DFT results

compound & symmetry & system & functional & remark & result \\
\hline
ScAuZn2O4 & No. 164 & temperature: 300 & Boltzmann equation in PET-MAD, on a structure that the potential relaxed and DFT didn't & - & mean LTC at 300 K (phonon Boltzmann equation, machine-learned force field) 14.94 W/m·K; lattice thermal conductivity (LTC) along the highest-LTC direction, MLFF-based BTE, 300 K 18.33 W/m·K; lattice thermal conductivity along the least conductive direction at 300 K (BTE, machine-learned potential) 8.17 W/m·K; lattice thermal conductivity anisotropy ratio κ_max/κ_min at 300 K (BTE, machine-learned potential) 2.24; directionally averaged lattice thermal conductivity κ_L of the isotopically pure crystal at 300 K from the phonon BTE with an ML potential 15.45 W/m·K; average phonon broadening relative to mode frequency at 300 K from the BTE with a machine-learning force field 1.26 % \\
Sc2Cu3TlS5 & No. 63 & temperature: 300 & Boltzmann equation in PET-MAD, on a structure that the potential relaxed and DFT didn't & - & mean LTC at 300 K (phonon Boltzmann equation, machine-learned force field) 1.17 W/m·K; lattice thermal conductivity (LTC) along the highest-LTC direction, MLFF-based BTE, 300 K 1.61 W/m·K; lattice thermal conductivity along the least conductive direction at 300 K (BTE, machine-learned potential) 0.72 W/m·K; lattice thermal conductivity anisotropy ratio κ_max/κ_min at 300 K (BTE, machine-learned potential) 2.22; directionally averaged lattice thermal conductivity κ_L of the isotopically pure crystal at 300 K from the phonon BTE with an ML potential 1.17 W/m·K; average phonon broadening relative to mode frequency at 300 K from the BTE with a machine-learning force field 5.21 % \\
ordered Zr0.5Ti0.5SiO4 & No. 119 & temperature: 300 & Boltzmann equation in PET-MAD, on a structure that the potential relaxed and DFT didn't & - & mean LTC at 300 K (phonon Boltzmann equation, machine-learned force field) 11.33 W/m·K; lattice thermal conductivity (LTC) along the highest-LTC direction, MLFF-based BTE, 300 K 12.14 W/m·K; lattice thermal conductivity along the least conductive direction at 300 K (BTE, machine-learned potential) 10.93 W/m·K; lattice thermal conductivity anisotropy ratio κ_max/κ_min at 300 K (BTE, machine-learned potential) 1.11; directionally averaged lattice thermal conductivity κ_L of the isotopically pure crystal at 300 K from the phonon BTE with an ML potential 11.44 W/m·K; average phonon broadening relative to mode frequency at 300 K from the BTE with a machine-learning force field 1.36 % \\
CaV2O5 & Pmmn & temperature: 300 & Boltzmann equation in PET-OMat, on a structure that the potential relaxed and DFT didn't & - & mean LTC at 300 K (phonon Boltzmann equation, machine-learned force field) 3.92 W/m·K; lattice thermal conductivity (LTC) along the highest-LTC direction, MLFF-based BTE, 300 K 4.99 W/m·K; lattice thermal conductivity along the least conductive direction at 300 K (BTE, machine-learned potential) 2.68 W/m·K; lattice thermal conductivity anisotropy ratio κ_max/κ_min at 300 K (BTE, machine-learned potential) 1.86; directionally averaged lattice thermal conductivity κ_L of the isotopically pure crystal at 300 K from the phonon BTE with an ML potential 3.94 W/m·K; average phonon broadening relative to mode frequency at 300 K from the BTE with a machine-learning force field 2.38 % \\
Be2CuBS4 & No. 121 & temperature: 300 & Boltzmann equation in PET-MAD, on a structure that the potential relaxed and DFT didn't & - & mean LTC at 300 K (phonon Boltzmann equation, machine-learned force field) 18.30 W/m·K; lattice thermal conductivity (LTC) along the highest-LTC direction, MLFF-based BTE, 300 K 18.41 W/m·K; lattice thermal conductivity along the least conductive direction at 300 K (BTE, machine-learned potential) 18.24 W/m·K; lattice thermal conductivity anisotropy ratio κ_max/κ_min at 300 K (BTE, machine-learned potential) 1.01; directionally averaged lattice thermal conductivity κ_L of the isotopically pure crystal at 300 K from the phonon BTE with an ML potential 18.68 W/m·K; average phonon broadening relative to mode frequency at 300 K from the BTE with a machine-learning force field 0.89 % \\
CdAlSbTe & R3m & temperature: 300 & Boltzmann equation in PET-MAD, on a structure that the potential relaxed and DFT didn't & - & mean LTC at 300 K (phonon Boltzmann equation, machine-learned force field) 8.05 W/m·K; lattice thermal conductivity (LTC) along the highest-LTC direction, MLFF-based BTE, 300 K 8.79 W/m·K; lattice thermal conductivity along the least conductive direction at 300 K (BTE, machine-learned potential) 6.59 W/m·K; lattice thermal conductivity anisotropy ratio κ_max/κ_min at 300 K (BTE, machine-learned potential) 1.33; directionally averaged lattice thermal conductivity κ_L of the isotopically pure crystal at 300 K from the phonon BTE with an ML potential 8.21 W/m·K; average phonon broadening relative to mode frequency at 300 K from the BTE with a machine-learning force field 0.91 % \\
Sr2BiI & R-3m & temperature: 300 & Boltzmann equation in PET-MAD, on a structure that the potential relaxed and DFT didn't & - & mean LTC at 300 K (phonon Boltzmann equation, machine-learned force field) 0.58 W/m·K; lattice thermal conductivity (LTC) along the highest-LTC direction, MLFF-based BTE, 300 K 0.60 W/m·K; lattice thermal conductivity along the least conductive direction at 300 K (BTE, machine-learned potential) 0.56 W/m·K; lattice thermal conductivity anisotropy ratio κ_max/κ_min at 300 K (BTE, machine-learned potential) 1.06; directionally averaged lattice thermal conductivity κ_L of the isotopically pure crystal at 300 K from the phonon BTE with an ML potential 0.58 W/m·K; average phonon broadening relative to mode frequency at 300 K from the BTE with a machine-learning force field 5.07 % \\
ordered Mg0.75Cd0.25Po & No. 31 & temperature: 300 & Boltzmann equation in PET-MAD, on a structure that the potential relaxed and DFT didn't & - & mean LTC at 300 K (phonon Boltzmann equation, machine-learned force field) 3.90 W/m·K; lattice thermal conductivity (LTC) along the highest-LTC direction, MLFF-based BTE, 300 K 4.32 W/m·K; lattice thermal conductivity along the least conductive direction at 300 K (BTE, machine-learned potential) 3.66 W/m·K; lattice thermal conductivity anisotropy ratio κ_max/κ_min at 300 K (BTE, machine-learned potential) 1.18; directionally averaged lattice thermal conductivity κ_L of the isotopically pure crystal at 300 K from the phonon BTE with an ML potential 3.91 W/m·K; average phonon broadening relative to mode frequency at 300 K from the BTE with a machine-learning force field 1.70 % \\
In2CuPS2 & No. 119 & temperature: 300 & Boltzmann equation in PET-MAD, on a structure that the potential relaxed and DFT didn't & - & mean LTC at 300 K (phonon Boltzmann equation, machine-learned force field) 7.91 W/m·K; lattice thermal conductivity (LTC) along the highest-LTC direction, MLFF-based BTE, 300 K 8.71 W/m·K; lattice thermal conductivity along the least conductive direction at 300 K (BTE, machine-learned potential) 6.33 W/m·K; lattice thermal conductivity anisotropy ratio κ_max/κ_min at 300 K (BTE, machine-learned potential) 1.38; directionally averaged lattice thermal conductivity κ_L of the isotopically pure crystal at 300 K from the phonon BTE with an ML potential 7.94 W/m·K; average phonon broadening relative to mode frequency at 300 K from the BTE with a machine-learning force field 1.95 % \\
ZnAs2 & No. 92 & temperature: 300 & Boltzmann equation in PET-MAD, on a structure that the potential relaxed and DFT didn't & - & mean LTC at 300 K (phonon Boltzmann equation, machine-learned force field) 10.30 W/m·K; lattice thermal conductivity (LTC) along the highest-LTC direction, MLFF-based BTE, 300 K 11.18 W/m·K; lattice thermal conductivity along the least conductive direction at 300 K (BTE, machine-learned potential) 8.53 W/m·K; lattice thermal conductivity anisotropy ratio κ_max/κ_min at 300 K (BTE, machine-learned potential) 1.31; directionally averaged lattice thermal conductivity κ_L of the isotopically pure crystal at 300 K from the phonon BTE with an ML potential 10.42 W/m·K; average phonon broadening relative to mode frequency at 300 K from the BTE with a machine-learning force field 0.81 % \\
Ho13Cr5Sb6O42 & C2/m & temperature: 300 & Boltzmann equation in PET-OMat, on a structure that the potential relaxed and DFT didn't & - & mean LTC at 300 K (phonon Boltzmann equation, machine-learned force field) 2.06 W/m·K; directionally averaged lattice thermal conductivity κ_L of the isotopically pure crystal at 300 K from the phonon BTE with an ML potential 2.06 W/m·K; average phonon broadening relative to mode frequency at 300 K from the BTE with a machine-learning force field 3.93 %; coherence (tunnelling) conductivity normalised to total κ_L at 300 K (BTE, MLIP force constants) 33.27 %; τ_4ph⁻¹/τ_tot⁻¹ for heat-carrying phonons at T = 300 K (machine-learned potential, Boltzmann equation) 10.0 %; MFP below which phonons contribute 50% of κ_lat at 300 K (ML potential, BTE) 39.7 nm \\
Cu2Ta4O11 & C2/c & temperature: 300 & Boltzmann equation in PET-OMat, on a structure that the potential relaxed and DFT didn't & - & mean LTC at 300 K (phonon Boltzmann equation, machine-learned force field) 2.56 W/m·K; lattice thermal conductivity (LTC) along the highest-LTC direction, MLFF-based BTE, 300 K 3.62 W/m·K; lattice thermal conductivity along the least conductive direction at 300 K (BTE, machine-learned potential) 1.98 W/m·K; lattice thermal conductivity anisotropy ratio κ_max/κ_min at 300 K (BTE, machine-learned potential) 1.83; directionally averaged lattice thermal conductivity κ_L of the isotopically pure crystal at 300 K from the phonon BTE with an ML potential 2.57 W/m·K; average phonon broadening relative to mode frequency at 300 K from the BTE with a machine-learning force field 3.03 % \\
Zn3LuCaNaO6 & No. 19 & temperature: 300 & Boltzmann equation in PET-MAD, on a structure that the potential relaxed and DFT didn't & - & mean LTC at 300 K (phonon Boltzmann equation, machine-learned force field) 1.73 W/m·K; lattice thermal conductivity (LTC) along the highest-LTC direction, MLFF-based BTE, 300 K 1.90 W/m·K; lattice thermal conductivity along the least conductive direction at 300 K (BTE, machine-learned potential) 1.57 W/m·K; lattice thermal conductivity anisotropy ratio κ_max/κ_min at 300 K (BTE, machine-learned potential) 1.21; directionally averaged lattice thermal conductivity κ_L of the isotopically pure crystal at 300 K from the phonon BTE with an ML potential 1.73 W/m·K; average phonon broadening relative to mode frequency at 300 K from the BTE with a machine-learning force field 4.05 % \\
CsRbIr2Ta2O12 & Imm2 & temperature: 300 & Boltzmann equation in PET-OMat, on a structure that the potential relaxed and DFT didn't & without scattering by spins & mean LTC at 300 K (phonon Boltzmann equation, machine-learned force field) 1.17 W/m·K; lattice thermal conductivity (LTC) along the highest-LTC direction, MLFF-based BTE, 300 K 1.30 W/m·K; lattice thermal conductivity along the least conductive direction at 300 K (BTE, machine-learned potential) 1.07 W/m·K; lattice thermal conductivity anisotropy ratio κ_max/κ_min at 300 K (BTE, machine-learned potential) 1.22; directionally averaged lattice thermal conductivity κ_L of the isotopically pure crystal at 300 K from the phonon BTE with an ML potential 1.17 W/m·K; phonon thermal conductivity along a at 300 K from the BTE with MLIP force constants 1.30 W/m·K \\
ordered AlSb0.5P0.5 & No. 115 & temperature: 300 & Boltzmann equation in PET-MAD, on a structure that the potential relaxed and DFT didn't & - & mean LTC at 300 K (phonon Boltzmann equation, machine-learned force field) 39.38 W/m·K; lattice thermal conductivity (LTC) along the highest-LTC direction, MLFF-based BTE, 300 K 41.72 W/m·K; lattice thermal conductivity along the least conductive direction at 300 K (BTE, machine-learned potential) 34.69 W/m·K; lattice thermal conductivity anisotropy ratio κ_max/κ_min at 300 K (BTE, machine-learned potential) 1.20; directionally averaged lattice thermal conductivity κ_L of the isotopically pure crystal at 300 K from the phonon BTE with an ML potential 40.30 W/m·K; average phonon broadening relative to mode frequency at 300 K from the BTE with a machine-learning force field 0.39 % \\
MgCl2 & No. 227 & temperature: 300, grain: 20 & Boltzmann equation in PET-MAD, on a structure that the potential relaxed and DFT didn't & - & mean LTC at 300 K (phonon Boltzmann equation, machine-learned force field) 4.00 W/m·K; lattice thermal conductivity (LTC) along the highest-LTC direction, MLFF-based BTE, 300 K 4.00 W/m·K; lattice thermal conductivity along the least conductive direction at 300 K (BTE, machine-learned potential) 4.00 W/m·K; lattice thermal conductivity anisotropy ratio κ_max/κ_min at 300 K (BTE, machine-learned potential) 1.00; directionally averaged lattice thermal conductivity κ_L of the isotopically pure crystal at 300 K from the phonon BTE with an ML potential 4.06 W/m·K; average phonon broadening relative to mode frequency at 300 K from the BTE with a machine-learning force field 2.22 % \\